Compound & System & Functional & d$_{av}$(Nb–O_ligand) [Å] & d$_{avg}$(Nb=O) [Å] & Mean niobium–oxygen distance for coordinated OH⁻ [Å] & Average Nb–O$_w$ bond distance [Å] & Number of solute–outer water hydrogen bonds with the solute as donor & Number of hydrogen bonds donated to the solute by outer-shell water molecules \\
\hline
[NbO(H$_3$SiO$_4$)$_2$(OH)(H$_2$O)$_2$] (solvent: water) & octahedral, singlet, ligand bound by 2 O, protonated at O ×6; ligand, in any protonation state: silicate & B3LYP-D4/C-PCM with 12 explicit outer waters & 1.962 & 1.757 & 1.960 & 2.330 & 9 & 6 \\